Simulation summary

* NbYbO4 (I41/amd): PET-OMat-S (machine-learned potential) elastic modulus C11 231.1 GPa, elastic modulus C12 79.89 GPa, elastic modulus C13 83.81 GPa, elastic modulus C33 242.8 GPa, elastic modulus C44 -0.16 GPa
* ZnPb4Se2Te3 (I4mm): LC-ωPBE+SOC computed E_g^dir 2.989 eV
* Ru3TiBa4O12 (R-3m), at 2.5 GPa: r2SCAN net spin moment 0.20 μ_B/atom
* Te2O2SeS (Pm), +2% biaxial strain in the (001) plane: r2SCAN m_e* 0.28 m0
* SbBPAs (R3m): BEEF-vdW density of states within about 0.2 eV of the Fermi energy 0.239 states/eV per atom, ⟨v_F⟩ 12.33 10⁵ m/s
* Cr7Nb6 (R-3m): r2SCAN volume 14.7 Å^3/atom
* AlWTiC (P-3m1): PBEsol volume 13.3 Å^3/atom
* ZrHf2SeTe5 (P3m1): HSE12s computed band-gap energy 0.00 eV
* NiPtSr2O6 (R-3), biaxial ε_∥ = -1.5%, (11-20) plane: SevenNet-l3i5 (machine-learned potential) E_strained − E_unstrained 2.617 meV per atom, mean biaxial stress (tension positive) -2.247 GPa
* Rh2MnTi (P4/mmm), in the TiMnCo2 lattice: PBEsol+DMFT largest screened d-shell local moment in the paramagnetic phase 3.446 μB, maximum short-time (τ = 0) d-shell moment 3.624 μB
* TaRuAgO6 (P312): r2SCAN computed band-gap energy 0.00 eV
* ZrSrSe3 (Pnma), +1% uniaxial strain parallel to [001]: PBEsol E_strained − E_unstrained 0.467 meV per atom, longitudinal stress in uniaxial tension (+) or compression (−) 0.614 GPa
* SnSiFe6Ge4 (P6/mmm): MACE-MPA-0 (machine-learned potential) bulk modulus B_0 126 GPa
* CdPbSe2 (I-42d): SOGGA volume 32.9 Å^3/atom
* ordered Zr0.5Ti0.5Pt5P (I4/mmm): optPBE-vdW volume 16.1 Å^3/atom
* Pd2As (Cmc21), biaxial ε_∥ = -2.4%, (001) plane: r²SCAN+rVV10 computed band-gap energy 0.00 eV; vs lab value: unstrained Pd2As (phase not stated): band gap 0 eV (a metal, no gap)
* Pb3O4 (Pbam), -0.5% uniaxial strain parallel to [100]: HSE06 lattice constant a 7.110 Å, unit cell dimension b 9.951 Å, unit-cell parameter c 3.439 Å, D_calc 9.357 g/cm³, mean nearest-neighbor separation 2.205 Å, minimum first-shell distance around O 2.142 Å; vs lab value: unstrained Pb3O4 (minium, P42/mbc): density 9.07 g/cm³ (298 K)
* LaLuTa2N4O2 (Fmm2): MACE-MPA-0+D3(BJ) (machine-learned potential) enthalpy of formation -2.07 eV atom⁻¹
* AlGaHgSe3Te (P1): PET-MAD-S 1.6 (machine-learned potential) volume 27.9 Å^3/atom
* Al4NiY2Ge2 (I4/mmm), biaxial ε_∥ = -2.4%, (110) plane: PET-OMat-S (machine-learned potential) volume 17.9 Å^3/atom
* Au5Ag2 (R-3m): PBEsol volume 16.9 Å^3/atom
* Sr4As2ClBr (P-1), P-1 order: PBEsol (remark: doubtful: it relaxed to a cell whose proportions differ from the given one's by over 8%) computed band-gap energy 1.24 eV
* Ag4HfSc3 (P4/mmm): r²SCAN+SOC volume 19.8 Å^3/atom
* CdNa2SiSeS3 (Cmc21): HSE06 enthalpy of formation -0.95 eV atom⁻¹